Computed values

Pt interstitial in a-W₂N, largest-void insertion with ionic relaxation, mean of the per-site values; PBEsol on r2SCAN geometries (remark: the same calculation in r2SCAN missed its lab check; a learned potential made the glass; some hops end in hardly any well; single hops understate the barrier to diffusion); minimum single-hop barrier 2.24 eV; E_sol at the TS of the minimum-barrier hop (vs. bulk Pt) 2.13 eV
Si interstitial in a-Ti₄₇N₃₃O₂₀, largest-void insertion with ionic relaxation, mean of the per-site values; PBEsol on r2SCAN geometries (remark: the same calculation in r2SCAN missed its lab check; a learned potential made the glass; single hops understate the barrier to diffusion); minimum single-hop barrier 1.15 eV; E_sol at the TS of the minimum-barrier hop (vs. bulk Si) 1.81 eV
Ir interstitial in a-W₄N, largest-void insertion with ionic relaxation, mean of the per-site values; r2SCAN meta-GGA (remark: this method missed its lab check; a learned potential made the glass; single hops understate the barrier to diffusion); minimum single-hop barrier 1.97 eV; E_sol at the TS of the minimum-barrier hop (vs. bulk Ir) 2.03 eV
Zr interstitial in a-WN, largest-void insertion with ionic relaxation, mean of the per-site values; PBEsol on r2SCAN geometries (remark: the same calculation in r2SCAN missed its lab check; a learned potential made the glass; single hops understate the barrier to diffusion); minimum single-hop barrier 1.59 eV; E_sol at the TS of the minimum-barrier hop (vs. bulk Zr) -1.22 eV